Q: What does HSE06 give for RbTlTiO3 in Cmcm?
A: The theoretical band gap is 4.12 eV.

Q: What does r2SCANh give for orthorhombic BaClO₂Sb in Cmcm, No. 63?
A: The theoretical band gap is 3.97 eV.

Q: What does HSE06 give for cubic CdNSm₃ in Pm3̄m, No. 221 (remark: 4f levels left out)?
A: The theoretical band gap is 0.00 eV.

Q: What does HSE06 give for rhombohedral GeO₃Ra in R3̄m, No. 166?
A: The theoretical band gap is 3.21 eV.